Calculated properties

formula	space group	system	functional	result
Sc₂HfN	Immm	(103) facet	r2SCAN+rVV10	surface formation energy 1.69 J m-2
ZrTi3N4	Cmmm	dilute P solute	r²SCAN	heat of solution of phosphorus on the nitrogen sublattice 0.70 eV; E_sol(P_N) at the solubility limit 2.83 eV; ΔV per P-for-N substitution 11.6 Å3
Zr₈N₅	P4̄m2	isolated Cd impurity	r²SCAN	dilute heat of solution of Cd 2.00 eV; solution energy of Cd at the solubility limit 2.22 eV; Cd impurity relaxation volume Ω_rel 0.5 Å3
Ta₄CoC₂	Cmcm	-	r²SCAN	maximum local magnetic moment 1.06 μ_B; μ_0M 0.00 T; absolute value of the spin polarization at E_F 0.00 %; FM stabilisation energy against the most favourable competing order -10 meV per magnetic atom
BiOSe	I4/mmm	-	r2SCAN+rVV10	elongation of the Wulff shape 1; flatness of the crystal's equilibrium form 1.13; area fraction of the dominant facet family in the Wulff shape 38 %; Wulff-averaged surface energy 0.52 J m-2; energy of formation for a particle 5 nanometres in size -0.800 eV per atom; Wulff shape sphericity Ψ 0.95
Nb₇B₄C₄	Immm	-	r²SCAN	net magnetic moment μ 0.00 μ_B/atom
Mn₃Co₄Al	I4/mmm	-	r²SCAN	net magnetic moment μ 1.50 μ_B/atom
BaSr₄O₅	C2/m	-	DD-RSH-CAM with spin-orbit coupling	calculated band gap 5.86 eV
TlSc₄S₆	Cmcm	-	r2SCAN+rVV10	formation enthalpy -1.93 eV per atom
Ca₅Ge₃O	I4/mcm	(100) facet	RPBE	DFT-RPBE adsorption energy E_ads of N -0.16 eV
La5C2Br9	P-1	-	HSE06	calculated E_g^dir 2.32 eV
Sc₂Zr₄N₃	P4₂/mnm	-	r²SCAN	formation enthalpy -1.35 eV per atom
YZrRu₂	P4/mmm	(103) facet	r²SCAN	surface formation energy 2.10 J m-2
KZnGaF₆	P312	-	r²SCAN	net magnetic moment μ 0.00 μ_B/atom
Hg₂CdTeSe₂	Cmc2₁	-	r2SCAN+rVV10	formation enthalpy -0.34 eV per atom
Li11Sr	I41/amd	-	r²SCAN	average volume per atom 24.3 Å3/atom
Na4CrO4	P-1	-	r²SCAN	elongation of the Wulff shape 1.12; flatness of the crystal's equilibrium form 1.13; area fraction of the dominant facet family in the Wulff shape 26 %; Wulff-averaged surface energy 0.619 J m-2; energy of formation for a particle 5 nanometres in size -1.837 eV per atom; Wulff shape sphericity Ψ 0.90
Ca₂Ta₂O₇	P2₁	-	HSE06	calculated band gap 4.87 eV
CaZnSi₂P₄	I4̄	-	HSE06	average volume per atom 21.3 Å3/atom
Y₂TiN₃	Immm	-	r²SCAN	formation enthalpy -1.80 eV per atom
Ti₅Nb₅Ge₆	Amm2	(100) facet	r²SCAN	r2SCAN-calculated energy of nondissociative adsorption of NH₃ -1.11 eV
VZn₂Al	P4/mmm	(111) facet	r²SCAN	surface formation energy 1.50 J m-2
CaTi₂F₁₀	C2/m	(001) facet	r²SCAN	ionisation energy 10.16 eV
NaMoO₂(AsO₄)	Pna2₁	-	r²SCAN	average volume per atom 12.5 Å3/atom